First-principles data

B1 potassium bromide by r²SCAN+rVV10 => rms displacement along one axis at 0 K (K) 0.066 Å, rms displacement along one axis at 0 K (Br) 0.057 Å